Calculated properties

With PET-OMat-S (machine-learned potential), we obtain for orthorhombic Co$_{5}$Al$_{2}$In intermetallic [Cmmm] a volume of 12.5 Å³ per atom.